DFT results

We ran DFT-PBE on a 2D sheet of BiSb3Te6 and found that its IP is 5.03 eV.
We ran MACE-MPA-0 (machine-learned potential) on LaScTaNbO8 (I-4) and found that its c11 is 202.1 GPa, its c12 is 135.7 GPa, its c13 is 83.18 GPa, its c33 is 164.7 GPa, its c44 is 14.55 GPa and its maximum zone-centre vibrational frequency of the computational cell is 774.6 cm-1.